Computed values

CaAgScF₆ in P4₂nm, tetragonal, holes
functional: HSE06 + SOC
remark: The holes are so heavy that they may hop rather than move in bands, which the calculation assumes
Seebeck coefficient at 300 K (doping 1e+18 per cm³): 813 μV/K
Seebeck coefficient at 300 K (doping 1e+19 per cm³): 614 μV/K
Seebeck coefficient at 300 K (doping 1e+20 per cm³): 416 μV/K
Seebeck coefficient at 300 K (doping 1e+21 per cm³): 212 μV/K